Calculated properties

the reaction PF3* → PF2* + F* on Ru(0001); r2SCAN+rVV10//rev-vdW-DF2 (remark: not checked against measurements); reaction energy with each species adsorbed separately -0.09 eV
amorphous Si3N4 film surface with NH2 and NH site densities of 4.3 and 4.3 nm⁻², respectively, reaction N-H* + Ru(tmm)(CO)3 → N-Ru(CO)3(tmm·H)* (Ru(tmm)(CO)3 = tricarbonyl(trimethylenemethane)ruthenium) at a full inhibitor layer of butylamine (bound by BuNH2 → C4H11N*; 1.7 per nm²), 1.16 nm² cell; HSE06-D3(BJ)//r2SCAN+rVV10 (remark: not checked against measurements; its edge-sharing tetrahedra may be unusually reactive; one patch of a glass that a learned potential made; other bonds change too; the slab has a lower form); reaction energy to the adsorbed products, relative to the separated reactants -0.77 eV
decomposition of H2O* to OH* + H* over silicon-terminated tetragonal MoSi2(112) with preadsorbed oxygen (12.1 atoms/nm²), 1.24 nm² cell; rev-vdW-DF2 (remark: not checked against measurements; the surface itself rearranges; the layer rearranges into a higher form than its reference, and a lower one may exist; the layer has a lower arrangement that the search missed; may include a further rebuilding of the surface); reaction energy with each species adsorbed separately -0.82 eV
AlH3Cl* + MoCl3* → MoHCl3* + AlH2Cl* on Mo(110); r2SCAN+rVV10//rev-vdW-DF2 (remark: this method puts whole depositions too far uphill; a bond is so stretched that an adsorbate may be little more than its pieces); reaction energy with each species adsorbed separately -1.07 eV
bond scission in CH3NH* to give CH3* and NH* on NiSi(010) with a mixed Ni–Si termination (axis convention b < a < c); rev-vdW-DF2 (remark: not checked against measurements); reaction energy with each species adsorbed separately -0.83 eV
the reaction W(CO)* → W* + CO* on W(110); optB88-vdW//rev-vdW-DF2 (remark: this method puts whole depositions too far uphill); reaction energy with each species adsorbed separately 0.08 eV
reaction HI* + O* → OH* + I* on Si-terminated CoSi2(111); RPBE//rev-vdW-DF2 (remark: not checked against measurements); reaction energy with each species adsorbed separately -1.56 eV
dissociation of adsorbed WOCl into WO* and Cl* on Si-terminated t-WSi2(112) (tetragonal); optB88-vdW//rev-vdW-DF2 (remark: this method puts whole depositions too far uphill); reaction energy with each species adsorbed separately 0.10 eV
elementary step CHCHCHCHCHCHO* + O* → CHCHCHCHCHCO* + OH* on Rh(111); rev-vdW-DF2 (remark: not checked against measurements); reaction energy with each species adsorbed separately -0.06 eV
Br-terminated Si(100)-(2×1), one Br per dimer atom, etch step (*Si)2(*SiBr)SiBr + Br2(g) → (*Si)2SiBr2 + *SiBr2 (Br2 breaking the Si-Si dimer bond), 1.18 nm² cell; HSE06-D3(BJ)//r2SCAN+rVV10 (remark: not checked against measurements; a ligand bridges two atoms, which the equation doesn't show); energy of reaction, separated reactants to product -0.06 eV
otherwise H-covered 4H-SiC(0001), reaction SiH4(g) → SiH3* + H* (dissociative adsorption) at two neighbouring top atoms (bare Si and bare Si), 0.98 nm² cell; r2SCAN+rVV10 (remark: not checked against measurements; its electronic state is in doubt); product energy referenced to the separated reactants -3.00 eV
the reaction SiFCH3* → CH3* + SiF* on Ir(111); RPBE//rev-vdW-DF2 (remark: not checked against measurements); reaction energy with each species adsorbed separately 0.00 eV
surface decomposition of AlH(CH3)2I* to AlH(CH3)2* + I* on the Al termination of θ-CuAl2(001); r2SCAN+rVV10//rev-vdW-DF2 (remark: this method puts whole depositions too far uphill); reaction energy with each species adsorbed separately -0.21 eV
the reaction SiFCH3* → CH3* + SiF* on Si-terminated TaSi2(10-12); optB88-vdW//rev-vdW-DF2 (remark: not checked against measurements); reaction energy with each species adsorbed separately -0.17 eV
amorphous Al2O3 with 7.2 OH per nm², carrying the product of Mo(C6H6)2 → Mo(C6H6)* + C6H6, reaction Mo(C6H6)* + H2 → MoH(C6H6·H)*, 1.11 nm² cell; optB88-vdW//r2SCAN+rVV10 (remark: not checked against measurements; one patch of a glass that a learned potential made; the precursor's own reaction is doubtful; the slab has a lower form); reaction energy to the adsorbed products, relative to the separated reactants 0.12 eV
otherwise clean Ge(001)-2×1, strained by −3.0% in its plane, reaction BH2* → BH* + H* (decomposition of an adsorbed fragment; the group's H moves to a surface Ge atom that is two bonds from its site, and its B atom bonds to a surface Ge atom that is bonded to its site) at the two atoms of one dimer (Ge-BH2 and Ge-H), 2.41 nm² cell; r2SCAN+rVV10 (remark: not checked against measurements; the surface rearranged as it relaxed); reaction energy ΔE 0.56 eV